r²SCAN gives PbZrCaSrO6 (R3) an orientationally averaged electronic relative permittivity ε_r,∞ of 4.544, a long-wavelength refractive index n_∞ averaged over polarisation directions of 2.132 and an optical anisotropy Δn (n_e − n_o) of -0.042.
HSE gives Fe substituting for V in Zr2VCN2 (P3m1) (1 in 4) a total spin moment m_s of the cell of 6.267 μB and a largest local magnetic moment (spin contribution) of 3.473 μB.
HSE06+D3(BJ) predicts that ordered HfSe0.75S0.25Te (Cm) (remark: doubtful: it includes the strain energy of another functional's geometry) has an energy of mixing ΔE_mix (reference states: HfSTe and HfSeTe, both in space group P2/m) of 1.420 meV atom⁻¹.
r²SCAN gives Mg2Cu7Ca3 (R-3m) a near-Fermi-level density of states (DOS, window half-width ≈ 0.4 eV) of 0.484 states/eV per atom.
GGA-PBEsol predicts that Cd substituting for Bi (site 2 of 4) in a sheet of Bi4Sb2S2Te7 (25% Cd) (remark: doubtful) has a vacuum work function of 5.37 eV.
r2SCAN-L gives the V_Hg[0] defect (site 3 of 3) in Hg2CdTe3 (Pmm2) (24-atom cell, from the pure elements) (remark: doubtful: it includes the strain energy of another functional's geometry) a defect formation enthalpy ΔH_f of 1.45 eV.
r2SCAN+SOC gives the Ar_i[0] defect in Ga2Ba3Si2 (Immm) (35-atom cell) a near-Fermi-level density of states (DOS, window half-width ≈ 0.4 eV) of 0.381 states/eV per atom.
GGA-PBEsol predicts that GaCd2AgTe4 (Pm) has a V/N of 32.1 A^3/atom.